- pristine (100) surface of TiN, WF6 adsorbed on a full inhibitor layer of butanethiol (bound by BuSH → C4H9S* + ½ H2; 5.6 per nm²), less one molecule per cell,, cell footprint 1.78 nm²: optB88-vdW//r²SCAN+rVV10 (remark: not checked against measurements; it binds more strongly between the inhibitors; the reference layer relaxed to a lower form) adsorption energy for molecular (undissociated) adsorption, negative if favourable -0.68 eV
- clean (110) surface of molybdenum, tricarbonyl(cycloheptatriene)molybdenum adsorbed on a full inhibitor layer of (dimethylamino)trimethylsilane (bound by SiMe3(NMe2) → SiC5H14N* + ½ H2; 2.0 per nm²), cell footprint 1.54 nm²: rev-vdW-DF2//r²SCAN+rVV10 (remark: not checked against measurements; it binds more strongly between the inhibitors) adsorption energy for molecular (undissociated) adsorption, negative if favourable -0.50 eV
- amorphous HfO2 with 6.7 OH per nm², PCl3 adsorbed, 1.19 nm² cell: rev-vdW-DF2//r²SCAN+rVV10 (remark: not checked against measurements; one patch of a glass that a learned potential made) adsorption energy for molecular (undissociated) adsorption, negative if favourable -0.68 eV
- bare Pt(111), aniline adsorbed, 1.07 nm² cell: r²SCAN+rVV10 (remark: its electronic state is in doubt) adsorption energy for molecular (undissociated) adsorption, negative if favourable -2.67 eV
- methylated amorphous SiO2 with 2.8 Si-CH3/nm² and 1.4 OH/nm² (model of SiOCH), tricarbonyl(trimethylenemethane)ruthenium adsorbed on a full inhibitor layer of bis(dimethylamino)dimethylsilane (bound by SiMe2(NMe2)2 + H* → SiC4H12N* + C2H7N; 0.7 per nm²), cell footprint 1.45 nm²: rev-vdW-DF2//r²SCAN+rVV10 (remark: not checked against measurements; one patch of a glass that a learned potential made; the slab may have a lower form) adsorption energy for molecular (undissociated) adsorption, negative if favourable -0.53 eV
- amorphous Si3N4 with 4.3 NH2 and 4.3 NH per nm², tetrakis(dimethylamido)hafnium adsorbed on a full inhibitor layer of HCOOH (bound by HCOOH + NH2* → CHO2* + NH3; 4.3 per nm²), less one molecule per cell,, 1.16 nm² cell: optB88-vdW//r²SCAN+rVV10 (remark: not checked against measurements; one patch of a glass that a learned potential made; the slab has a lower form) adsorption energy for molecular (undissociated) adsorption, negative if favourable -1.27 eV
- amorphous TiO2 with 4.1 OH per nm², MoO2Cl2 adsorbed on a full inhibitor layer of ethanol (bound by EtOH + OH* → C2H5O* + H2O; 4.1 per nm²), 1.46 nm² cell: HSE06-D3(BJ)//r²SCAN+rVV10 (remark: not checked against measurements; one patch of a glass that a learned potential made) adsorption energy for molecular (undissociated) adsorption, negative if favourable -1.09 eV
- bare C54-TiSi2(001) slab, (ethylcyclopentadienyl)(pyrrolyl)ruthenium adsorbed, cell footprint 1.57 nm²: rev-vdW-DF2//r²SCAN+rVV10 (remark: not checked against measurements; the adsorbed molecule has a nearly broken bond; the slab has a lower form) adsorption energy for molecular (undissociated) adsorption, negative if favourable -4.19 eV
- native oxide of tungsten, modeled as amorphous WO3 with 4.1 OH per nm², bis(ethylcyclopentadienyl)ruthenium adsorbed on a full inhibitor layer of bis(dimethylamino)dimethylsilane (bound by SiMe2(NMe2)2 + 2 H* → SiC4H13N* + C2H7N; 2.0 per nm²), less one molecule per cell,, cell footprint 1.46 nm²: HSE06-D3(BJ)//r²SCAN+rVV10 (remark: not checked against measurements; one patch of a glass that a learned potential made) adsorption energy for molecular (undissociated) adsorption, negative if favourable -1.19 eV
- clean (110) surface of tungsten, (cyclopentadienyl)tris(dimethylamido)hafnium adsorbed on a full inhibitor layer of methanesulfonic acid (bound by MeSO3H → CH3SO3* + ½ H2; 6.1 per nm²), less one molecule per cell,, cell footprint 1.48 nm²: r²SCAN+rVV10 (remark: not checked against measurements) adsorption energy for molecular (undissociated) adsorption, negative if favourable -0.87 eV
- Si(100)-(2×1), with one H on each dimer atom, HfI4 adsorbed, 1.18 nm² cell: ωB97M-V//r²SCAN+rVV10 (remark: not checked against measurements) adsorption energy for molecular (undissociated) adsorption, negative if favourable -0.62 eV
- clean (0001) surface of ruthenium, (cyclopentadienyl)tris(dimethylamido)hafnium adsorbed on a full inhibitor layer of methanesulfonic acid (bound by MeSO3H → CH3SO3* + ½ H2; 5.7 per nm²), less one molecule per cell,, cell footprint 1.57 nm²: optB88-vdW//r²SCAN+rVV10 (remark: not checked against measurements) adsorption energy for molecular (undissociated) adsorption, negative if favourable -0.87 eV
- amorphous Al2O3 with 7.2 OH per nm², trimethylaluminium adsorbed on a full inhibitor layer of aniline (bound by aniline + OH* → C6H6N* + H2O; 4.5 per nm²), 1.11 nm² cell: optB88-vdW//r²SCAN+rVV10 (remark: not checked against measurements; one patch of a glass that a learned potential made; the slab has a lower form) adsorption energy for molecular (undissociated) adsorption, negative if favourable -0.53 eV
- OH-terminated amorphous Ta2O5 (4.7 OH nm⁻²), tricarbonyl(trimethylenemethane)ruthenium adsorbed on a full inhibitor layer of acetic acid (bound by AcOH + OH* → C2H3O2* + H2O; 3.9 per nm²), less one molecule per cell,, cell footprint 1.27 nm²: HSE06-D3(BJ)//r²SCAN+rVV10 (remark: not checked against measurements; one patch of a glass that a learned potential made; the slab has a lower form) adsorption energy for molecular (undissociated) adsorption, negative if favourable -1.25 eV
- clean (111) surface of copper, bis(cyclopentadienyl)cobalt adsorbed on a full inhibitor layer of acetic acid (bound by AcOH → C2H3O2* + ½ H2; 6.7 per nm²), cell footprint 1.48 nm²: rev-vdW-DF2//r²SCAN+rVV10 (remark: not checked against measurements) adsorption energy for molecular (undissociated) adsorption, negative if favourable -0.44 eV
- bare Co(0001), bis(ethylcyclopentadienyl)ruthenium adsorbed on a full inhibitor layer of bis(dimethylamino)dimethylsilane (bound by SiMe2(NMe2)2 → SiC6H17N2* + ½ H2; 0.7 per nm²), 1.47 nm² cell: optB88-vdW//r²SCAN+rVV10 (remark: not checked against measurements; the inhibitors move aside, over an unknown barrier) adsorption energy for molecular (undissociated) adsorption, negative if favourable -0.70 eV